First-principles data

Formula, Method, Remark, Distance to the nearest Cu atom (at the easiest hop's saddle) [Å], Height above the clean surface's outermost atom (at the easiest hop's saddle) [Å], Bader charge (at the easiest hop's saddle) [e], Magnitude of its Hirshfeld spin moment (at the easiest hop's saddle) [μB]
"Cu adatom (single) on Cu(111), top layer Cu_3Ga in composition", r2SCAN+rVV10, the added element's arrangement is assumed, 2.27, 1.64, 0.02, 0.00